Crystal, Space group, Theory, Result
RuTa, "Pmma, #51", DFT (r2SCAN), permittivity at 633 nm (ε1) 8.4; permittivity at 633 nm (ε2) 29
Ba2TeS, "R3m, #160", r2SCAN+rVV10 shifted to the HSE06 gap, refractive index at 589 nm (across c) 2.38; refractive index at 589 nm (along c) 2.48
Ra3CaU2O9, P-3m1, r2SCAN+U shifted to the HSE06 gap, refractive index at long wavelengths 1.99; electronic permittivity 3.97; refractive index at 589 nm 2.03; birefringence at long wavelengths 0.008; birefringence at 589 nm 0.010; Abbe number 37
AgPt2La2, "P4/mbm, #127", DFT (r2SCAN), interband ε2 (0.5 eV) 59; interband ε2 (0.75 eV) 35; interband ε2 (1 eV) 38; interband ε2 (1.25 eV) 27; interband ε2 (1.5 eV) 18; interband ε2 (2 eV) 11
CaMg2BiAs, P3m1, r2SCAN+rVV10, field gradient Vzz (Ca) 0.013 ×10²¹ V/m²; field gradient's asymmetry (Ca) 0.00; quadrupole coupling size (Ca) 0.013 MHz; highest NQR line (Ca) 0.003 MHz; field gradient Vzz (Bi) 18.3 ×10²¹ V/m²; field gradient's asymmetry (Bi) 0.00
AlZn2Pt3, "Cmmm, #65", DFT (r2SCAN), nearest neighbours (Pt–Al) 2.62 Å; nearest neighbours (Pt–Zn) 2.63 Å
CoCrP2O8, "P21/m, #11", r2SCAN+U, calculated least direct gap 0.99 eV
Pt2Rh7La3, "R-3m, #166", DFT (r2SCAN), volume 18 Å³/atom
SnGe7Te8, R3m, r2SCAN+rVV10, bulk over shear modulus 1.34; longitudinal sound speed 3.41 km/s; transverse sound speed 2.09 km/s; mean sound speed 2.31 km/s; Debye temperature 226 K; minimum lattice thermal conductivity 0.46 W/(m K)
LiCs2GeCl5, "Cmc21, #36", r2SCAN+rVV10 shifted to the HSE06 gap, refractive index at long wavelengths 1.79; electronic permittivity 3.20; refractive index at 589 nm 1.83; birefringence at long wavelengths 0.051; birefringence at 589 nm 0.056; Abbe number 25
Ga3Pd2La3, "P-62m, #189", DFT (r2SCAN), "electrons per atom (filled shells, La 5d) 2.1; band centre from the Fermi level (filled shells, La 5d) -2.19 eV; electrons per atom (filled shells, La 4f) 0.2; band centre from the Fermi level (filled shells, La 4f) -1.68 eV; electrons per atom (filled shells, Pd 4d) 9.2; band centre from the Fermi level (filled shells, Pd 4d) -3.42 eV"
TcTl2Br5Cl, "I4mm, #107", r2SCAN+rVV10, distance to the next valence band of its spin 0.00 eV